compound; space group; system; method; remark; result; expt.
NdS6Y3; P2_1/m, No. 11; -; HSE06; -; maximum site-projected spin moment 2.997 μ_B; -
CuLa6Se5; C2/m, No. 12; -; r2SCAN; -; DOS within ~0.4 eV of E_F 0.617 states/eV per atom; -
Ga2InN3; Pmn2_1, No. 31; lead replacing indium, 1 in 4; r2SCAN; -; "unit-cell parameter a 3.297 Å; b-axis lattice constant 10.14 Å; c 4.646 Å; ⟨d_NN⟩ (dopant site, 4-fold coordination) 2.255 Å; per-atom volume change ΔV/V_0 1.919 %"; -
rutile GeO2; P4_2/mnm, No. 136; molybdenum replacing germanium, 1 in 8; DD-RSH-CAM; -; "theoretical widest band gap in the vicinity of the Fermi level 3.584 eV; theoretical E_gap (HOMO-LUMO) 3.584 eV; total spin moment m_s of the cell 2 μ_B; maximum site-projected spin moment 1.270 μ_B"; undoped GeO2 (rutile, P42/mnm): band gap 4.6 eV
MgMnP; P4/nmm, No. 129; tin replacing magnesium, 1 in 8; PET-OMat-S (machine-learned potential); -; energy of substitution 1.6 eV; -
In3IrLa3Sn2; P-62m, No. 189; -; HSE03; -; incompressibility 70 GPa; -
LaSr2Te3 (11-20); P-3m1, No. 164; 9.2 Å film; r2SCAN+SOC; -; work function 2.7 eV; -
Hf2MoZn2 (1 0 0); Cmmm, No. 65; 5.4 Å film; HSE06; doubtful: it includes the strain energy of another functional's geometry; specific surface energy 1.8 J/m²; -
NaZn4P3; C2/m; -; MACE-MPA-0 (machine-learned potential); -; volume per atom 19 Å3/atom; -
GeSiSn2 (0 1 0); P2_1/m, No. 11; 6.4 Å film, hydrogen-capped; r2SCAN; -; ionization potential 4.8 eV; -
As4B2GaIn; P1, No. 1; neutral gallium monovacancy, 32-atom cell, from the pure elements; LDA; doubtful: it includes the strain energy of another functional's geometry; formation energy E_f 2.3 eV; -
Co3V (0001); P6_3/mmc, No. 194; 18.0 Å film; PBEsol; doubtful; "DOS within ~0.2 eV of E_F 0.933 states/eV per atom; spin polarisation near the Fermi level -21.45 %; maximum site-projected spin moment 1.151 μ_B"; -
Ag7Au3 (0 0 1); C2/m, No. 12; 14.3 Å film; v2-sregTM; -; theoretical band gap 0.0 eV; -
ScInAlN3; C2/c; neutral Al-on-In antisite, 36-atom cell; r2SCAN; -; "average outward breathing displacement of the defect's nearest neighbours -0.141 Å; maximum change in position of a host atom 0.193 Å"; -
inverse Heusler Fe2CoSi; F-43m; (110) surface, 7.8 Å film; HISS; doubtful: it includes the strain energy of another functional's geometry; specific surface energy 1.1 J/m²; -
Pt3Se10Zr2; C2/m, No. 12; -; r2SCAN+D3(BJ); -; formation enthalpy -0.9 eV/atom; -